compound & symmetry & case & theory & remark & static k value \\
\hline
Rb$_2$PdAs$_2$ & Cmcm & - & DFT-r2SCAN & doubtful & 11.1 \\
ScTaN2O & Pmc21 & on the lattice of YTaN2O & DFT-PBEsol & - & 37.7 \\